[HSE06 on r2SCAN+rVV10 geometries] cation-deficient wurtzite Zn0.67Mg0.33O with 4.17% of cation sites vacant to compensate Sn on 4.17% of cation sites, 0 GPa, one Zn28Mg16Sn2O48 quasirandom supercell, spatially uniform +P to −P switching through P6_3/mmc: calculated E_gap (at the transition state) = 3.3 eV
[HSE06 hybrid DFT] ordered Mg0.25Zn0.75Se (space group P-43m, cubic), Sn_Zn, ordered alloy: zero-phonon line energy E_ZPL for capture of an electron by the defect with charge +2 = 1.36 eV, relaxation energy E_rel (electron capture, initial charge +2) = 0.56 eV, mean phonon energy Eph for capture of an electron by the +2 charge state = 25 meV, lower bound on the electron–phonon coupling strength (Huang–Rhys S) for electron capture at defect charge +2 = 22.3, classical electron capture barrier ΔEb (initial charge +2) = 0.28 eV, emission peak energy for radiative electron capture in charge state +2 = 0.80 eV
[r2SCAN with half a core hole] amorphous In-Ga-O with In:Ga = 1:5, O atom (of a hydroxyl; neighbours Ga at 1.88 Å (which has 5 O), Ga at 1.88 Å (4 O); H at 0.971 Å; 0.97 Å from the defect) at interstitial H (charge +1; as a hydroxyl; nearest metals Ga at 2.4 Å, Ga at 2.5 Å, Ga at 2.7 Å, Ga at 2.7 Å and In at 3.5 Å), broadened by 1 eV, energy scale aligned to the experimental peak of ZnO (remark: not checked against measurements; a learned potential made the glass; includes a lasting rearrangement of the glass): σ_peak of the O K-edge absorption (single peak) = 1.93 Mb
[r2SCAN-D4//ωB97X-D3(BJ)] homogeneous gas-phase ligand exchange Ti(N(CH3)2)4 + BCl3 → Ti(N(CH3)2)3Cl + BCl2N(CH3)2 (remark: not checked against measurements): H(products) − H(reactants) at 298 K = -174.5 kJ/mol
[PBEsol on HSE06 geometries] GaAs, Si_Ga-V_As associate, charge +1, spin 1/2, about Cs symmetry, nucleus: As with 4 Ga at 2.44 to 2.50 Å, 6.13 Å from the atom with the most spin, mean of 2 alike (remark: this charge is never the stable one; the isotropic part lacks core polarization; in a test radical the isotropic part was over 25% off the all-electron value): ⁷⁵As isotropic hyperfine coupling constant a_iso = 63.7 MHz, axial hyperfine interaction parameter b for ⁷⁵As (where A∥ = a + 2b) = 10.2 MHz
[B3LYP-D4/C-PCM with 12 explicit outer waters] [NbO(C2H3O2)(C2H4O2)(OH)2(H2O)] in aqueous solution, octahedral, singlet, ligand bound by 2 carboxyl O, protonated at carboxyl O; ligand, in any protonation state: acetate: average bond distance between Nb and the carboxyl O of the ligand = 2.237 Å, average Nb–O distance to the oxo ligands = 1.738 Å, mean bond length ⟨Nb–OH⟩ = 1.933 Å, mean Nb–O(H2O) bond length = 2.209 Å, number of hydrogen bonds donated to outer-sphere water molecules = 3, total number of HBs accepted from the outer solvating waters = 4
[r2SCAN+rVV10] GaS monolayer, free-standing, with one top-side S point vacancy and one Cd atom, adsorbed state for incidence from below (remark: this method missed its lab check): Δz from the sheet mid-plane (positive upward) = -5.44 Å
[ωB97M-V/SMD//B3LYP-D4] the aqueous oxidation of the Si-Ge bond of Si(OH)-Ge at a corner of a ten-atom cage cut from silicon and capped with H, as on a (111) face, with Si elsewhere (a cluster model of SiGe) by H2O2, 3 further explicit waters, etchant at 1 mol/L, multistep oxidation (remark: this method missed its lab check): reactant-complex free energy at 25 °C, referenced to the free reactants = 19.9 kJ/mol, Gibbs free energy of the first intermediate (adduct) relative to the separated reactants at 25 °C = 76.1 kJ/mol, relative Gibbs energy of TS2 (hydrogen transfer, 25 °C, separated reactants as zero) = 79.3 kJ/mol, free energy of intermediate 2 (an adduct) with respect to the isolated reactants at 25 °C = 69.7 kJ/mol, Gibbs energy of the third transition state relative to the separated reactants (Ge-O forms, Si-Ge breaks, O-O breaks and 3 H transfers, 25 °C) = 92.4 kJ/mol, product-complex free energy at 25 °C, referenced to the free reactants = -414.7 kJ/mol
[r2SCAN-D4//ωB97X-D3(BJ)] gaseous CoF(iPr-amd), name: (N,N'-diisopropylacetamidinato)fluorocobalt (remark: not checked against measurements; not a one-electron transition, so may not be a spectrum's first strong band): IE_v = 7.41 eV
[transition-state theory on HSE06-D3(BJ)//r2SCAN+rVV10] bare monoclinic HfO2(001), etch step *HfCl + HCl(g) → *HfCl-Cl + H (on 1 O), where Cl is shared with Hf (HCl splitting its H-Cl bond; once the site has reacted with 1 HCl), 1.06 nm² cell (remark: not checked against measurements; the surface is metastable, as it has a lower form): log10(rate/s⁻¹) per free site, from the gas at 1 Torr and 250 °C = 4.4, log10(rate/s⁻¹) per free site, from the gas at 1 Torr and 600 °C = 3.7, log10 of the unimolecular rate constant in s⁻¹ at 25 °C, adsorbed state to transition state = 11.1, log10 of the unimolecular rate constant in s⁻¹ at 250 °C, adsorbed state to transition state = 11.4, log10 of the unimolecular rate constant in s⁻¹ at 600 °C, adsorbed state to transition state = 11.5
[RPBE on rescaled r2SCAN geometries] Cu2Al3 (space group P-3m1), free-standing 1.84 nm thick (10-10) film, 16 atomic layers, both faces Al-terminated (remark: not checked against measurements): energy ΔE above the bulk crystal at T = 0 K with Al metal as the reservoir for atoms in excess of stoichiometry = 0.114 eV per atom, excess energy per unit nominal surface area at 0 K with metallic aluminum as the reference for surplus atoms = 1.11 J m⁻²
[r2SCAN meta-GGA] amorphous In-Ga-Zn oxide (In:Ga:Zn = 3:1:2), In atom (bonded to 5 O; 3.40 Å from the defect) at interstitial H (charge -1; as a hydroxyl; nearest metals Ga at 2.3 Å, Zn at 2.6 Å, In at 2.7 Å, Ga at 2.8 Å and In at 2.8 Å) (remark: such values missed their lab check, which had only other elements; a learned potential made the glass; it may ionize in a larger cell; metals trap two of the electrons, and in HSE06 such forms are almost never as stable as charge +1): ¹¹⁵In quadrupole coupling C_Q (eQV_zz/h) = 234 MHz, η (EFG) = 0.42
[r2SCAN meta-GGA] GaSb (space group F-43m, cubic), tensile loading in the [211] direction, uniaxial stress state: ε_trans (⊥ load, ⊥ [01-1]) at ε_axial = +1% = -0.2 %, ε_trans (⊥ load, ⊥ [01-1]) at ε_axial = +2.5% = -0.4 %, ε_trans (⊥ load, ⊥ [01-1]) at ε_axial = +5% = -0.8 %, ε_trans (⊥ load, ⊥ [01-1]) at ε_axial = +7.5% = -1.3 %, ε_trans (⊥ load, ⊥ [01-1]) at ε_axial = +10% = -1.8 %, ε_trans (⊥ load, ⊥ [01-1]) at ε_axial = +12.5% = -2.2 %
[HSE06 (partly with r2SCAN force constants) + T-matrix and Boltzmann transport] alpha-Al2O3 (space group R-3c), C on Al's site, charge -1, no free-carrier scattering, 1e20 defects/cm³, averaged over directions (remark: the same calculation in r2SCAN missed its lab check on dopants that give free carriers): κ_lat at 300 K with the defects modeled as pure mass disorder = 36.5 W/(m K)
[HISS] H interstitial in amorphous In-Sn-Zn-O (In:Sn:Zn = 3:1:2), EF at the CBM, referenced to ½H2 (remark: a learned potential made the glass; not checked against measurements; some of its traps are shallow in r2SCAN, and may ionise in a larger cell): standard deviation of the formation energy over sites, charge state -1 = 0.28 eV
[HISS] zircon-type ZrSiO4, V_Si, spin-polarized, total moment 1 μB at charge state -1 and 0 μB at charge state -2, not the lowest-energy structure but a metastable one at charge state -2 (remark: one charge is never the lowest (negative U); such values missed their lab check): Franck–Condon relaxation energy in charge state -1 after a vertical transition from charge state -2 = 2.40 eV, Franck–Condon relaxation energy in charge state -2 after a vertical transition from charge state -1 = 1.84 eV